Task: estimate the HSE06 hybrid DFT result for BaLuCuS3 in Cmcm.
Answer: onset energy of strong light absorption (abs. coeff. 10/μm) 4.093 eV, reflectance at 589 nm 19.02 %, refractive index at 589 nm 2.547, imaginary refractive index (589 nm) 0.000, refractive index at 193 nm 2.400 and imaginary refractive index (193 nm) 1.226